DFT results

| Crystal | Symmetry | Case | Method | Remark | nH(295 K) from the magnitude of the mean Hall coefficient [×10²² cm⁻³] | μH/λ at 295 K (mean free path λ in nm) [cm²/(V s)] |
|---|---|---|---|---|---|---|
| NbRh | P4/mmm, #123 | r2SCAN lattice parameters and atomic positions | HSE06 + Boltzmann transport with a constant mean free path | the same calculation in r2SCAN missed its lab check; the lattice has imaginary phonons at 295 K in one or more functionals | 8.26 | 1.29 |